Computed values

With HSE06, we obtain for LaN2 in P-1 a net magnetic moment of 0.00 μB/atom. Calculations on Sn2Bi2Te5 in P-3m1 with HSEsol yield a net magnetic moment of 0.00 μB/atom. Calculations on SnPdSrSb in Cmcm with r2SCAN+rVV10 yield a net magnetic moment of 0.00 μB/atom. Calculations on ScRuSn in I4/mmm with r2SCAN yield a net magnetic moment of 0.00 μB/atom. With HSEsol, we obtain for Cu3TaTe4 in P-43m a net magnetic moment of 0.00 μB/atom. With r2SCAN, we obtain for Ga2Hf3 in P4/mbm (remark: the magnetic order is undecided) a net magnetic moment of 0.00 μB/atom. With r2SCAN, we obtain for W3Nb5 in R-3m a net magnetic moment of 0.00 μB/atom. Calculations on Pb3Zr5 in P63/mcm with r2SCAN yield a net magnetic moment of 0.00 μB/atom. With r2SCAN, we obtain for MoSc in P4/nmm a net magnetic moment of 0.00 μB/atom. With HSE06, we obtain for CaZn2(PO4)2 in P-1 a net magnetic moment of 0.00 μB/atom. Calculations on Ca3SiN3 in R-3 with r2SCAN yield a net magnetic moment of 0.00 μB/atom. With r2SCAN+rVV10, we obtain for Sr2SbH in P4/nmm a net magnetic moment of 0.00 μB/atom. Calculations on In in Fm-3m with r2SCAN+rVV10 yield a net magnetic moment of 0.00 μB/atom. With r2SCAN, we obtain for Cu2Mg in Fd-3m a net magnetic moment of 0.00 μB/atom. Calculations on BeY2O4 in Pnma with r2SCAN yield a net magnetic moment of 0.00 μB/atom. With r2SCAN+rVV10, we obtain for In3PTe2Se in Pmn21 a net magnetic moment of 0.00 μB/atom.